{"compound": "C13H12FNO4", "space_group": "No. 2", "method": "r2SCAN with spin–orbit coupling", "valence spin splitting [meV]": 0.00, "valence spin splitting coefficient α [eV Å]": 0.00, "conduction spin splitting [meV]": 0.00, "conduction spin splitting coefficient α [eV Å]": 0.00}
{"compound": "KRb2Cl3", "space_group": "No. 71", "method": "r2SCAN with spin–orbit coupling", "valence spin splitting [meV]": 0.00, "valence spin splitting coefficient α [eV Å]": 0.00, "conduction spin splitting [meV]": 0.00, "conduction spin splitting coefficient α [eV Å]": 0.00}
{"compound": "Ga2Ba3N4", "space_group": "No. 52", "method": "r2SCAN with spin–orbit coupling", "valence spin splitting [meV]": 0.00, "valence spin splitting coefficient α [eV Å]": 0.00, "conduction spin splitting [meV]": 0.00, "conduction spin splitting coefficient α [eV Å]": 0.00}
{"compound": "C13H4O2S5", "space_group": "No. 2", "method": "r2SCAN with spin–orbit coupling", "valence spin splitting [meV]": 0.00, "valence spin splitting coefficient α [eV Å]": 0.00, "conduction spin splitting [meV]": 0.00, "conduction spin splitting coefficient α [eV Å]": 0.00}